Calculated properties

ZrTaCo2 in P21/m, (21-1) surface, no spin | PBEsol | work function φ 4.33 eV